{"compound": "Y2ScSb3", "space_group": "Immm", "method": "DFT (PBEsol)", "remark": "doubtful: it includes the strain energy of another functional's geometry", "energy relative to the composition-weighted average of YSb and ScSb in their Fm-3m forms [meV/atom]": 16.69}